Simulation summary

Task: estimate the r2SCAN+U result for Sr2MnZrO6 in Fm-3m.
Answer: distance to the convex hull 0.0 meV atom⁻¹ and density 5.58 g/cm^3